We ran HSE06+D3(BJ) on an O vacancy with 2 N in place of 2 O beside it near the interface of amorphous HfO2 on monolayer WS2 (within non-crystalline HfO2, 1.1 Å from interface no. 1) (remark: one site in one model; the defect moves or rebonds away from this site; a lower structure may be missing; involves a charge at which two N have bonded as N2 or its anion; not checked against measurements) and found that its passivation reaction energy (negative if exothermic) exchanging atoms with N2 molecules and O2 molecules (Fermi level at mid-gap of monolayer WS2) is 7.35 eV.